formula & symmetry & case & functional & remark & result \\
\hline
Al₃PAs₂ & Imm2, no. 44 & [010] axis strained uniaxially by +1% & DFT (LDA) & - & volume 21.6 Å³ per atom \\
CoAlNi & P3m1, no. 156 & - & DFT-PBE & - & theoretical band gap 0.00 eV \\
In2GaAlO6 & R3 & - & GW (G0W0@PBE) & - & theoretical band gap 3.68 eV \\
TaNbAsP & Imm2, no. 44 & strained +6.75% in shear between [001] and [010] & DFT-PBEsol & doubtful & density of states within about 0.2 eV of the Fermi level 0.116 states/eV per atom \\